Computed values

(011) surface of antipolar orthorhombic (Pbca) ZrO2, long axis a, with water at a chemical potential of -1.0 eV from a free molecule's energy at 0 K, lowest termination found; r2SCAN+rVV10 (remark: this method missed its lab check); surface energy: 1.20 J/m²
(011) surface of non-polar orthorhombic (Pbcn) Hf0.5Zr0.5O2, with water at a chemical potential of -1.0 eV from a free molecule's energy at 0 K, lowest termination found; r2SCAN+rVV10 (remark: not checked against measurements); surface energy: 1.94 J/m²; water coverage: 0 H2O per nm²